DFT results

With transition-state theory on HSE06-D3(BJ)//r2SCAN+rVV10, we obtain for the reaction Si(SiH3)4(g) → Si(SiH3)3* + SiH3* (dissociative adsorption) at neighbouring atoms of two dimers in one row (bare Si and bare Si) on otherwise H-covered Si(001)-2×1 (2.36 nm² cell) (remark: r2SCAN+rVV10 missed its lab check on barriers; a lower path may exist) a log10 of the rate constant of crossing the barrier in s⁻¹ (from the adsorbed state, 400 °C) of 8.8, a log10 of the rate constant of crossing the barrier in s⁻¹ (from the adsorbed state, 600 °C) of 9.7, a log10 of the rate constant of crossing the barrier in s⁻¹ (from the adsorbed state, 800 °C) of 10.2 and a log10 of the rate constant of crossing the barrier in s⁻¹ (from the adsorbed state, 1000 °C) of 10.6. Calculations on the reaction N-H* + VOCl3 → N-VOCl2* + HCl (first ligand exchange) on β-Si3N4(0001) with 6.0 NH2 and 6.0 NH per nm² (1.50 nm² cell) with transition-state theory on r2SCAN+rVV10 (remark: this method missed its lab check on barriers; the products lie above the transition state) yield a log10 of the rate constant of crossing the barrier in s⁻¹ (from the adsorbed state, 100 °C) of 7.9, a log10 of the rate constant of crossing the barrier in s⁻¹ (from the adsorbed state, 200 °C) of 8.9, a log10 of the rate constant of crossing the barrier in s⁻¹ (from the adsorbed state, 300 °C) of 9.5 and a log10 of the rate constant of crossing the barrier in s⁻¹ (from the adsorbed state, 400 °C) of 10.0.